DFT results

ScPS₄, Sn dopant on a Sc site in a sheet, substituted fraction x = 1/6 by DFT-PBEsol => ionization potential (IP) 5.6 eV
FrLuS₂, (11-20) film, about 8 Å thick, orientation given in the ordered crystal's axes, with potassium in place of the outermost francium by DFT-r2SCAN => ionization potential (IP) 4.7 eV
(100)-oriented orthorhombic ordered Hg₀.₅Zn₀.₅Se surface (Pna2₁), 10.7 Å thick by DFT-PBEsol => ionization potential (IP) 5.5 eV
(001)-oriented monoclinic MgAgCl₃ surface (P2₁/m), 17.7 Å thick by BEEF-vdW => ionization potential (IP) 6.7 eV
BaCaSn (Pnma), (010) surface, 10.5 Å film by DFT-PBEsol => ionization potential (IP) 2.9 eV
monoclinic CdSn₂O₂Br₂ (C2/m), sheet, 3 ML by r2SCAN-L => ionization potential (IP) 5.8 eV
(010)-oriented monoclinic Be₂HgZnSe₄ surface (Cm), 5.8 Å thick by DFT-PBEsol => ionization potential (IP) 5.8 eV
LaH₂Cl, sheet by WC => ionization potential (IP) 6.0 eV
CaSb2O4 (C2/m), sheet, 1 layer by EV93 => ionization potential (IP) 4.6 eV
Mg2Nb2O7 (C2/m), (010) surface, 8.7 Å film by N12-SX => ionization potential (IP) 8.2 eV
(100)-oriented tetragonal Ba₂HfSe₄ surface (I4/mmm), 12.8 Å thick by DFT-HSE06 => ionization potential (IP) 4.9 eV
IrSbP (P21/c), (010) surface, 12.3 Å film by DFT-PBEsol => ionization potential (IP) 4.9 eV
(100)-oriented tetragonal Li₂TlAsS₄ surface (I4̄2m), 6.6 Å thick by DFT-PBEsol => ionization potential (IP) 6.1 eV
(010)-oriented orthorhombic BaMg₂S₃ surface (Immm), 10.3 Å thick by DFT-HSE06 => ionization potential (IP) 5.5 eV
(110)-oriented tetragonal ordered AlP₀.₅Sb₀.₅ surface (I4̄2d), 6.2 Å thick by r2SCAN+D3(BJ) => ionization potential (IP) 5.3 eV
ordered Cd₀.₅Hg₀.₅S, (100) film, around 10 Å thick, {110} surface in the parent cubic setting by DFT-PBEsol => ionization potential (IP) 5.7 eV
Mg2HfO4 (C2/m), (100) surface, 15.8 Å film by rev-vdW-DF2 => ionization potential (IP) 6.5 eV
(110)-oriented cubic K₂NaCrF₆ surface (Fm3̄m), 8.8 Å thick by r2SCAN+rVV10 => ionization potential (IP) 5.3 eV
Ba₂Cu₂O₃, (100) film, about 13 Å thick, orientation given in the ordered crystal's axes, with lead in place of the outermost barium by SG4 => ionization potential (IP) 4.3 eV
Sr3SSe2 (P-3m1), (11-20) surface, 6.5 Å film by DFT (LDA) => ionization potential (IP) 3.5 eV
La2WN4 (Fddd), (010) surface, 8.0 Å film by DFT-r2SCAN => ionization potential (IP) 4.4 eV
Na2Li2NpO5 (Cm), (010) surface, 4.5 Å film by DFT-r2SCAN => ionization potential (IP) 4.0 eV
BaN6 (P21/m), (010) surface, 4.3 Å film by DFT (LDA) => ionization potential (IP) 6.0 eV
(001)-oriented monoclinic CuWO₄ surface (P2₁/c), 10.5 Å thick by DFT-PBEsol (remark: not the ground state) => ionization potential (IP) 6.6 eV